Calculated properties

CsNaSnBr6 in P312 was studied in r2SCAN+rVV10, where its distance to the next valence band equals 0.00 eV.
Cs3BaMg2F9 in P-3m1 was studied in DFT-r2SCAN, where its hole mass (in the ab plane) equals 5.7 m_e and its hole mass (along c) equals 3.4 m_e.